DFT results

With r2SCAN+rVV10, we obtain for the CuSe2(010) (Pnnm)/Zn2SiO4(11-20) (R-3) interface (remark: this method failed a lab check: work of separation) a W_sep of 0.808 J/m^2.
With r2SCAN+rVV10 with HSE06 band edges, we obtain for CaS(100) (Fm-3m) with a MgTe2(110) (Pa-3) overlayer a barrier height for holes going from MgTe2 to CaS of 1.16 eV and a barrier height for electrons going from CaS to MgTe2 of -0.488 eV.
Calculations on the junction between KNbO3 and LaAlxLu1−xO3 (x = 0.25) (substrate: KNbO3(001)) with a dielectric-dependent hybrid + spin-orbit coupling yield a barrier height for holes going from KNbO3 to LaAl0.25Lu0.75O3 of -0.396 eV, a calculated band gap of KNbO3 of 2.89 eV and a calculated band gap of LaAl0.25Lu0.75O3 of 6.36 eV.
Calculations on I41/amd HfSiO4(110) on P41212 TeO2(101) with r2SCAN+rVV10 yield a W_sep of 0.580 J/m^2, a shortest interatomic distance across the interface of 2.05 Å and an interface dipole potential step ΔV of 0.732 eV.
Calculations on the InGaSb2(100) (P-4m2) [zincblende (110)]/Bi2In4S9(001) (P21/m) interface with r2SCAN+rVV10 yield a W_sep of 0.589 J/m^2, a shortest interatomic distance across the interface of 2.30 Å and an interface dipole potential step ΔV of -0.473 eV.
Calculations on the junction between AlxGa1−xN (x = 0.5625) and InxAl1−xN (x = 0.25) (substrate: GaN(0001)) with HSE06 + spin-orbit coupling yield a barrier height for electrons going from Al0.5625Ga0.4375N to In0.25Al0.75N of -0.553 eV, a calculated band gap of Al0.5625Ga0.4375N of 4.22 eV and a calculated band gap of In0.25Al0.75N of 3.57 eV.
With r2SCAN+rVV10, we obtain for P6/mmm TaB2(10-11) on Pnma YF3(010) a shortest interatomic distance across the interface of 2.29 Å and an interface dipole potential step ΔV of 1.18 eV.
Calculations on Pca21 Bi2MoO6(100) on Fd-3m Si(100) with r2SCAN+rVV10 yield a W_sep of 2.23 J/m^2, a shortest interatomic distance across the interface of 1.63 Å and an interface dipole potential step ΔV of 0.758 eV.
With r2SCAN+rVV10, we obtain for the WN(0001) (P-6m2)/Cu3Al(001) (Pmmn) interface a W_sep of 4.80 J/m^2, a shortest interatomic distance across the interface of 2.41 Å and a contact potential difference (CPD) of 0.681 eV.
With r2SCAN+rVV10, we obtain for the Al2O3(01-12) (R-3c)/NbBO4(110) (I41/amd) interface a W_sep of 0.977 J/m^2 and a shortest interatomic distance across the interface of 1.82 Å.
Calculations on Fm-3m Au(111) on P2/c ScTaO4(110), fit 2 with r2SCAN+rVV10 with HSE06 band edges (remark: this method failed a lab check: a barrier's change between two metals on one substrate) yield a Schottky barrier Φn of 2.43 eV and a Schottky barrier Φp of 3.36 eV.
With r2SCAN+rVV10 with HSE06 band edges, we obtain for NaN3(01-12) (R-3m) with a Ba4As2O(001) (I4/mmm) overlayer a barrier height for holes going from Ba4As2O to NaN3 of 2.96 eV and a barrier height for electrons going from NaN3 to Ba4As2O of -1.14 eV.
With r2SCAN+rVV10 with HSE06 band edges, we obtain for ThNiSn(110) (F-43m) with an AgInS2(110) (I-42d) overlayer a barrier height for holes going from AgInS2 to ThNiSn of -0.956 eV and a barrier height for electrons going from ThNiSn to AgInS2 of 0.265 eV.
Calculations on the XeF4(10-2) (P21/c)/LaScO3(100) (Pnma) interface with r2SCAN+rVV10 yield a W_sep of 1.77 J/m^2, a shortest interatomic distance across the interface of 1.97 Å and an interface dipole potential step ΔV of 1.76 eV.
With r2SCAN+rVV10 with HSE06 band edges, we obtain for a Cu(111) (Fm-3m) contact to In2Si2O7(110) (C2/m) (remark: this method failed a lab check: a barrier's change between two metals on one substrate) a Schottky barrier Φn of 0.980 eV and a Schottky barrier Φp of 3.80 eV.
Calculations on the 2D heterostructure HfSeS/MoxW1−xS2 (x = 0.5) with r2SCAN+rVV10 yield an areal binding energy of 15.8 meV/Å², an interlayer distance d of 3.35 Å and a potential step due to the interface dipole of 0.0201 eV.
With r2SCAN+rVV10, we obtain for the ZrO2(100) (P42/nmc)/NiF2(100) (P42/mnm) interface a W_sep of 1.15 J/m^2, a shortest interatomic distance across the interface of 1.83 Å and an interface dipole potential step ΔV of -2.26 eV.
Calculations on the W(110) (Im-3m)/BaAg2(112) (Imma) interface with r2SCAN+rVV10 yield a W_sep of 2.33 J/m^2, a shortest interatomic distance across the interface of 2.72 Å and a contact potential difference (CPD) of 2.21 eV.
With r²SCAN, we obtain for Sc3MgN [Pm-3m] an energy released on reaction with solid magnesium of 0.05 eV per Mg atom and a first-stage gravimetric Mg uptake capacity of 11.2 %.
Calculations on I41/amd TbVO4(100) on P63mc CdSe(10-10) with r2SCAN+rVV10 with HSE06 band edges (remark: 4f levels left out) yield a barrier height for holes going from TbVO4 to CdSe of -3.01 eV and a barrier height for electrons going from CdSe to TbVO4 of -0.0130 eV.
Calculations on InAs(110) (F-43m) with a BaF2(110) (Fm-3m) overlayer with r2SCAN+rVV10 with HSE06 band edges yield a barrier height for holes going from BaF2 to InAs of -5.23 eV and a barrier height for electrons going from InAs to BaF2 of 3.31 eV.
With r2SCAN with HSE06 band edges, we obtain for Sr on ZnTe(110) (remark: this method failed a lab check: a barrier's change between two contacts on one III–V crystal; this method failed a lab check: a barrier's change between two nitrides or other such compounds on Si or Ge) a Schottky barrier Φn of 0.708 eV and a Schottky barrier Φp of 1.25 eV.
With r2SCAN+rVV10 with HSE06 band edges, we obtain for SnS on PdSe2 (remark: this method failed a lab check: barrier for holes) a barrier height for holes going from PdSe2 to SnS of -0.681 eV.
With r2SCAN+rVV10, we obtain for the Ca2V2O7(101) (P-1)/Al2O3(01-12) (R-3c) interface, coincidence cell 2 a W_sep of 1.06 J/m^2, a shortest interatomic distance across the interface of 1.86 Å and an interface dipole potential step ΔV of -1.15 eV.
With r2SCAN+rVV10, we obtain for the TiN(100) (Fm-3m)/TiP2S6(110) (Fdd2) interface a shortest interatomic distance across the interface of 2.50 Å and an interface dipole potential step ΔV of -2.31 eV.
With r2SCAN+rVV10, we obtain for the Mo3B2(100) (P4/mbm)/Zr(10-11) (P63/mmc) interface a W_sep of 5.62 J/m^2, a shortest interatomic distance across the interface of 2.34 Å and a contact potential difference (CPD) of 0.863 eV.
Calculations on HfS2 on ZnPS3 with r2SCAN+rVV10 yield an areal binding energy of 13.9 meV/Å², an interlayer distance d of 3.39 Å and a potential step due to the interface dipole of 0.0560 eV.
With r2SCAN+rVV10 with HSE06 band edges, we obtain for La2Si2O7(001) (P21/c) with a CdCN2(01-12) (R-3m) overlayer a barrier height for holes going from CdCN2 to La2Si2O7 of 1.39 eV and a barrier height for electrons going from La2Si2O7 to CdCN2 of -1.96 eV.
Calculations on RbAlF4(100) (P4/mbm) with a HfS3(001) (P21/m) overlayer with r2SCAN+rVV10 with HSE06 band edges yield a barrier height for holes going from HfS3 to RbAlF4 of 3.11 eV and a barrier height for electrons going from RbAlF4 to HfS3 of -4.61 eV.
Calculations on a Ti2AlC(0001) (P63/mmc) contact to ZnGa2O4(111) (Fd-3m) with r2SCAN+rVV10 with HSE06 band edges (remark: this method failed a lab check: a barrier's change between two metals on one substrate) yield a Schottky barrier Φn of -0.175 eV and a Schottky barrier Φp of 4.59 eV.
Calculations on the ZnTe(111)A (F-43m)/Mg4Ta2O9(0001) (P-3c1) interface, coincidence cell 2 with r2SCAN+rVV10 yield a W_sep of 0.705 J/m^2, a shortest interatomic distance across the interface of 2.12 Å and an interface dipole potential step ΔV of 1.48 eV.
With r2SCAN+rVV10 with HSE06 band edges, we obtain for Ga2O3(10-11) (R-3c) with a Sr4As2O(001) (I4/mmm) overlayer a barrier height for holes going from Sr4As2O to Ga2O3 of 3.68 eV and a barrier height for electrons going from Ga2O3 to Sr4As2O of 0.792 eV.